First-principles data

Task: estimate the ωB97M-V//r2SCAN+rVV10 with a CCSD(T) cluster correction result for the reaction Si-H* + SiMe3(NC4H8) → Si-SiMe3* + pyrrolidine (ligand exchange on a hydrogen-ended surface) on dimerized Si(100)-(2×1), θ(H) = 1 ML, one H on every dimer atom (periodic surface cell, 1.18 nm²) (remark: not checked against measurements).
Answer: adsorption energy before reaction (negative if bound) -0.60 eV, reaction energy (from the separated reactants to the separated products) 0.12 eV, reaction energy (from the separated reactants to the adsorbed products, before desorption) -0.31 eV and desorption energy of the gaseous product 0.43 eV

Q: What does LAK on r2SCAN geometries give for an O atom (bonded to 3 Ga; to 3 Ga and 1 Zn without the defect; 3.17 Å from the defect) at interstitial H (charge -1; as H on metal; nearest metals Zn at 1.7 Å, Zn at 1.8 Å, Zn at 1.9 Å, Ga at 3.1 Å and Ga at 3.5 Å) in a-GaZnO (Ga:Zn = 2:1) (remark: such values missed their lab check; a learned potential made the glass; usually not the lowest form at this charge; includes a lasting rearrangement of the glass; the sign means little, as η is near 1)?
A: The quadrupole coupling C_Q of ¹⁷O is -4.07 MHz.

Task: estimate the HISS result for oxygen vacancy containing a single hydrogen atom, low-density amorphous InGaZnO4, 5.53 g/cc (site-averaged) (remark: a learned potential made the glass; not checked against measurements).
Answer: reaction energy per H of filling the vacancy from H2 gas (negative if favourable) (charge 0 when empty and +1 when filled, Fermi level at the conduction band minimum) -0.02 eV and reaction energy per H of filling the vacancy from H2 gas (negative if favourable) (charge +2 when empty and +1 when filled, Fermi level at the conduction band minimum) -1.07 eV

Task: estimate the ωB97M-V//r2SCAN+rVV10 result for the reaction O-[C4H12NSi]* + HfCl4 → O-HfCl3* + [C4H12NSi]Cl at a full inhibitor layer of bis(dimethylamino)dimethylsilane (bound by SiMe2(NMe2)2 + H* → SiC4H12N* + C2H7N; 2.1 per nm²) on amorphous SiO2 film surface with an areal OH density of 4.1/nm² (simulation cell cross-section 1.45 nm²) (remark: not checked against measurements; one patch of a glass that a learned potential made; other bonds change too; the slab has a lower form).
Answer: reaction energy (from the separated reactants to the adsorbed products) -1.07 eV and reaction energy (from the separated reactants to the separated products) -0.27 eV